Computed values

Within r2SCAN+U shifted to the HSE06 gap, FeAl2F9 (space group P-3m1) is found to have a n$_o$(589 nm) of 1.41 and a refractive index along the c axis at 589 nm of 1.42.